PbSrBa2S4 (Imma)
functional: r2SCAN+rVV10
mean Bader basin volume (Ba): 26.9 Å³
mean Bader basin volume (Sr): 19.3 Å³
mean Bader basin volume (Pb): 26.0 Å³
mean Bader basin volume (S): 34.4 Å³

C14H10HgN6S2 (C2/c)
functional: r2SCAN+rVV10
mean Bader basin volume (Hg): 24.6 Å³
mean Bader basin volume (C): 10.3 Å³
mean Bader basin volume (N): 16.7 Å³
mean Bader basin volume (H): 6.2 Å³
mean Bader basin volume (S): 29.7 Å³

Cs2RbLaBr6 (P21/c)
functional: r2SCAN+rVV10
mean Bader basin volume (Cs): 41.0 Å³
mean Bader basin volume (Rb): 28.4 Å³
mean Bader basin volume (La): 21.5 Å³
mean Bader basin volume (Br): 46.0 Å³

AuCaSrSb (F-43m)
functional: r2SCAN+rVV10
mean Bader basin volume (Sr): 19.0 Å³
mean Bader basin volume (Ca): 15.1 Å³
mean Bader basin volume (Au): 35.0 Å³
mean Bader basin volume (Sb): 42.7 Å³

AgZr4Hf (P4/mmm)
functional: DFT (r2SCAN)
mean Bader basin volume (Hf): 25.1 Å³
mean Bader basin volume (Zr): 20.8 Å³
mean Bader basin volume (Ag): 23.9 Å³

AlCe3 (Pm-3m)
functional: DFT (r2SCAN)
mean Bader basin volume (Ce): 25.8 Å³
mean Bader basin volume (Al): 29.3 Å³

C14H12N2O3S (P-1)
functional: r2SCAN+rVV10
mean Bader basin volume (C): 10.2 Å³
mean Bader basin volume (H): 6.0 Å³
mean Bader basin volume (O): 17.2 Å³
mean Bader basin volume (N): 13.0 Å³
mean Bader basin volume (S): 5.8 Å³

Ce3LiNa4Se8 (R-3m)
functional: r2SCAN+rVV10
mean Bader basin volume (Na): 9.6 Å³
mean Bader basin volume (Li): 4.3 Å³
mean Bader basin volume (Ce): 19.8 Å³
mean Bader basin volume (Se): 38.7 Å³

Au5ZrMg4 (P4/mmm)
functional: DFT (r2SCAN)
mean Bader basin volume (Mg): 5.7 Å³
mean Bader basin volume (Zr): 14.6 Å³
mean Bader basin volume (Au): 28.5 Å³

Ga3AlCl6 (Cmc21)
functional: r2SCAN+rVV10
mean Bader basin volume (Ga): 25.0 Å³
mean Bader basin volume (Al): 4.5 Å³
mean Bader basin volume (Cl): 32.9 Å³

Ag2Yb (Imma)
functional: DFT (r2SCAN)
mean Bader basin volume (Yb): 18.0 Å³
mean Bader basin volume (Ag): 24.4 Å³

ZnCuCsS2 (Cmme)
functional: r2SCAN+rVV10
mean Bader basin volume (Cs): 34.9 Å³
mean Bader basin volume (Cu): 17.0 Å³
mean Bader basin volume (Zn): 12.6 Å³
mean Bader basin volume (S): 27.8 Å³

Fe2(SeO3)3·H2O (P2_1/c)
functional: r2SCAN+U
mean Bader basin volume (Fe): 7.7 Å³
mean Bader basin volume (H): 2.3 Å³
mean Bader basin volume (Se): 16.5 Å³
mean Bader basin volume (O): 15.1 Å³

Rb2Tl3PuO6 (C2/m)
functional: r2SCAN+U
mean Bader basin volume (Rb): 25.0 Å³
mean Bader basin volume (Tl): 30.4 Å³
mean Bader basin volume (Pu): 13.2 Å³
mean Bader basin volume (O): 15.0 Å³

PtNiFe4 (Pmmm)
functional: DFT (r2SCAN)
mean Bader basin volume (Fe): 11.1 Å³
mean Bader basin volume (Ni): 12.5 Å³
mean Bader basin volume (Pt): 18.0 Å³

Sn2Au (R-3m)
functional: DFT (r2SCAN)
mean Bader basin volume (Au): 25.5 Å³
mean Bader basin volume (Sn): 24.9 Å³

MnAgO2 (C2/m)
functional: r2SCAN+U
mean Bader basin volume (Ag): 18.6 Å³
mean Bader basin volume (Mn): 8.1 Å³
mean Bader basin volume (O): 11.9 Å³

MgZr3N (Cmcm)
functional: DFT (r2SCAN)
mean Bader basin volume (Mg): 8.9 Å³
mean Bader basin volume (Zr): 23.7 Å³
mean Bader basin volume (N): 13.5 Å³

SnTiO4 (I4_1md)
functional: DFT (r2SCAN)
mean Bader basin volume (Ti): 6.9 Å³
mean Bader basin volume (Sn): 9.8 Å³
mean Bader basin volume (O): 12.7 Å³

Ga3Cu7Y2 (P2/m)
functional: DFT (r2SCAN)
mean Bader basin volume (Y): 15.4 Å³
mean Bader basin volume (Cu): 14.5 Å³
mean Bader basin volume (Ga): 16.8 Å³

C6H6Cl5NZr (P2_1/c)
functional: r2SCAN+rVV10
mean Bader basin volume (N): 12.7 Å³
mean Bader basin volume (H): 5.4 Å³
mean Bader basin volume (Zr): 11.8 Å³
mean Bader basin volume (C): 10.9 Å³
mean Bader basin volume (Cl): 31.6 Å³

GaIn3IrSr (Pmma)
functional: DFT (r2SCAN)
mean Bader basin volume (Sr): 19.8 Å³
mean Bader basin volume (Ir): 25.0 Å³
mean Bader basin volume (In): 25.1 Å³
mean Bader basin volume (Ga): 16.9 Å³

Hf2MnPd9 (P4/mmm)
functional: DFT (r2SCAN)
mean Bader basin volume (Hf): 12.3 Å³
mean Bader basin volume (Mn): 11.4 Å³
mean Bader basin volume (Pd): 16.7 Å³

Mg2RaAs2 (P-3m1)
functional: r2SCAN+rVV10
mean Bader basin volume (Ra): 32.1 Å³
mean Bader basin volume (Mg): 7.3 Å³
mean Bader basin volume (As): 46.2 Å³

Ca3La2PuN6 (C2/m)
functional: DFT (r2SCAN)
mean Bader basin volume (Ca): 12.9 Å³
mean Bader basin volume (La): 19.3 Å³
mean Bader basin volume (Pu): 15.2 Å³
mean Bader basin volume (N): 16.8 Å³

PtBa2O3 (Immm)
functional: DFT (r2SCAN)
mean Bader basin volume (Ba): 23.3 Å³
mean Bader basin volume (Pt): 19.0 Å³
mean Bader basin volume (O): 13.4 Å³

PtNbTa (Fmm2)
functional: DFT (r2SCAN)
mean Bader basin volume (Ta): 16.1 Å³
mean Bader basin volume (Nb): 15.4 Å³
mean Bader basin volume (Pt): 19.1 Å³

Sn6MgBa2 (P-3m1)
functional: DFT (r2SCAN)
mean Bader basin volume (Ba): 28.7 Å³
mean Bader basin volume (Mg): 8.8 Å³
mean Bader basin volume (Sn): 34.7 Å³

BeCeH5 (Imm2)
functional: DFT (r2SCAN)
mean Bader basin volume (Ce): 18.2 Å³
mean Bader basin volume (Be): 1.9 Å³
mean Bader basin volume (H): 7.4 Å³

PtV2TaN (P4/mmm)
functional: DFT (r2SCAN)
mean Bader basin volume (Ta): 12.8 Å³
mean Bader basin volume (V): 9.9 Å³
mean Bader basin volume (Pt): 23.9 Å³
mean Bader basin volume (N): 9.6 Å³

C6H15SSb (P31c)
functional: r2SCAN+rVV10
mean Bader basin volume (C): 10.8 Å³
mean Bader basin volume (Sb): 18.7 Å³
mean Bader basin volume (H): 6.7 Å³
mean Bader basin volume (S): 37.7 Å³

Zn3Pd2RhZr3 (P-62m)
functional: DFT (r2SCAN)
mean Bader basin volume (Zr): 14.3 Å³
mean Bader basin volume (Rh): 20.1 Å³
mean Bader basin volume (Pd): 21.8 Å³
mean Bader basin volume (Zn): 15.4 Å³